| Formula | System | Method | Remark | Result |
|---|---|---|---|---|
| *Al(CH$_{3}$)F$_{2}$ → *Al(CH$_{3}$)F + *F over Mo(321) | - | RPBE//rev-vdW-DF2 | this method puts whole depositions too far uphill | reaction energy E$_{rxn}$, non-interacting separate adsorbates -0.29 eV |
| bare Ru(0001) | reaction Ru(EtCp)2 → C14H17Ru* + H* (by C-H scission; Ru(EtCp)2 = bis(ethylcyclopentadienyl)ruthenium) at a full inhibitor layer of thiophene (bound by thiophene → C4H4S*; 2.5 per nm²), less one molecule per cell,, 1.57 nm² cell | r2SCAN+rVV10 | not checked against measurements | ΔE$_{r}$ for forming the adsorbed products from the non-interacting reactants -0.85 eV |
| reaction of adsorbed H$_{2}$O with adsorbed Cl to give adsorbed HCl and adsorbed OH on Rh(111) pre-covered with 6.0 Cl atoms per nm² | 1.01 nm² cell | RPBE//rev-vdW-DF2 | not checked against measurements | reaction energy E$_{rxn}$, non-interacting separate adsorbates 1.26 eV |
| hydroxylated α-cristobalite SiO$_{2}$(101) with 4.9 single silanols per nm² | reaction O-SiH2I* + OH → O-SiH2(OH)* + I (ligand's substitution by a radical; following O-H* + SiH2I2 → O-SiH2I* + HI; the grafted Si is bonded to one O of the surface), 1.63 nm² cell | r2SCAN+rVV10 | not checked against measurements | reaction energy after desorption of the gaseous product, relative to the separated reactants -2.07 eV; reaction energy at the most stable site found, from separated reactants to separated products -2.30 eV; ΔE$_{rxn}$ from the separated reactants to the adsorbed products, prior to desorption -2.31 eV; energy required to desorb the gaseous product 0.24 eV |